DFT results

Calculations on In4O24PbV6Zn (C2/m) with r2SCAN+U yield a shear modulus of elasticity of 43 GPa and a tensile modulus of 111 GPa.
With r2SCAN, we obtain for As2MgZn (Pca21) a shear modulus of elasticity of 32 GPa and a tensile modulus of 81 GPa.